Calculated properties

Formula	Space group	Case	Functional	Remark	Result
SiC₃O₈	#5	-	SevenNet-l3i5 (machine-learned potential)	-	shear modulus (Hill average) 74.47 GPa; Young's modulus (Hill average) 167.9 GPa; Poisson's ratio (Hill average) 0.127; longitudinal speed of sound in a polycrystal 7.731 km/s; transverse speed of sound in a polycrystal 5.052 km/s; elastic Debye temperature 789.3 K
beryllium magnesium oxide (BeMg₂O₃)	#44	-	MACE-MPA-0 (machine-learned potential)	-	shear modulus (Hill average) 64.78 GPa; Young's modulus (Hill average) 167.7 GPa
cesium lutetium tantalum oxide (Cs₂LuTa₂O₈)	#123	-	SevenNet-0 (machine-learned potential)	-	shear modulus (Hill average) 21.21 GPa; Young's modulus (Hill average) 56.52 GPa; elastic constant C11 176.0 GPa; elastic constant C12 8.19 GPa; elastic constant C13 27.85 GPa; elastic constant C33 65.97 GPa
magnesium mercury oxide (Mg₂HgO₃)	#71	-	SevenNet-l3i5 (machine-learned potential)	-	shear modulus (Hill average) 43.78 GPa; Young's modulus (Hill average) 119.3 GPa
PtHfS₂Se₂	#6	-	PBE+D3(BJ)	-	shear modulus (Hill average) 25.20 GPa; Young's modulus (Hill average) 63.00 GPa; Poisson's ratio (Hill average) 0.250; hole mass (harmonic mean over directions) 0.712 m_e
barium strontium titanium oxide (Ba₂SrTi₃O₉)	#25	-	rigid-ion Morse (force field)	doubtful	shear modulus (Hill average) 89.56 GPa; Young's modulus (Hill average) 227.4 GPa; Poisson's ratio (Hill average) 0.270; longitudinal speed of sound in a polycrystal 7.044 km/s; transverse speed of sound in a polycrystal 3.957 km/s; elastic Debye temperature 563.7 K
TaNb3P4	P1	P1 order with 50% unlike pairs	MACE-MPA-0 (machine-learned potential)	-	shear modulus (Hill average) 115.0 GPa; Young's modulus (Hill average) 291.1 GPa; highest zone-centre vibration of the computed cell 306.2 cm⁻¹; energy relative to the Cm order 2.536 meV/atom
Nb₄TlO₅F	#123	-	SevenNet-l3i5 (machine-learned potential)	-	shear modulus (Hill average) 60.34 GPa; Young's modulus (Hill average) 154.6 GPa; elastic constant C11 351.9 GPa; elastic constant C12 76.00 GPa; elastic constant C13 38.13 GPa; elastic constant C33 150.4 GPa